compound, symmetry, functional, energy of formation [eV per atom], experimental value
AsInTeZn, No. 31, HSE06, -0.5, -
bismuth(III) sulfide, No. 14, r²SCAN+rVV10, -0.4, "Bi2S3 (orthorhombic, Pnma): formation enthalpy = -143.1 kJ/mol, or -0.2966 eV/atom (298 K)"